[HSE06//r2SCAN+rVV10] initially bare rutile GeO2(110), after replacing 1.9 O per nm² by 2 F each, 1.07 nm² cell (remark: sensitive to the slab's thickness): highest occupied level of the slab's upper half (relative to vacuum) = -9.68 eV, lowest unoccupied level of the slab's upper half (relative to vacuum) = -5.52 eV
[r2SCAN+rVV10] Ge(110), H-capped at every top Ge atom, with Cl in place of 8.8 H per nm², 1.36 nm² slab cell (remark: this method missed its lab check on level shifts): highest occupied level of the slab's upper half (relative to vacuum) = -6.25 eV, lowest unoccupied level of the slab's upper half (relative to vacuum) = -5.22 eV
[HSE06//r2SCAN+rVV10] a rearranged form of α-cristobalite SiO2(101) with NH2, after adsorbing 2.5 HCl per nm², 1.63 nm² cell (remark: the surface is metastable, as it has a lower form): highest occupied level of the slab's upper half (relative to vacuum) = -6.95 eV, lowest unoccupied level of the slab's upper half (relative to vacuum) = -1.12 eV
[r2SCAN+rVV10] initially bare monoclinic WO3(001), after adsorbing 1.8 HF per nm², 1.08 nm² cell: highest occupied level of the slab's upper half (relative to vacuum) = -8.36 eV, lowest unoccupied level of the slab's upper half (relative to vacuum) = -6.40 eV
[r2SCAN+rVV10] GaN(10-10) with one OH on each top Ga and one H on each top N, after adsorption of 8.1 HCl per nm², 0.99 nm² slab cell (remark: a rebuilt layer, which a real surface needn't reach): highest occupied level of the slab's upper half (relative to vacuum) = -8.16 eV, lowest unoccupied level of the slab's upper half (relative to vacuum) = -5.30 eV
[HSE06//r2SCAN+rVV10] anatase TiO2(001), initially bare, in which S has replaced 3.1 O nm⁻², 1.28 nm² slab cell (remark: the starting surface has a lower form): highest occupied level of the slab's upper half (relative to vacuum) = -6.82 eV, lowest unoccupied level of the slab's upper half (relative to vacuum) = -5.26 eV
[HSE06//r2SCAN+rVV10] I adsorbed on clean Si(100)-p(2×2) with tilted dimers, 1.7 atoms/nm², 1.18 nm² slab cell (remark: r2SCAN+rVV10 missed its lab check on level shifts): highest occupied level of the slab's upper half (relative to vacuum) = -5.67 eV, lowest unoccupied level of the slab's upper half (relative to vacuum) = -4.76 eV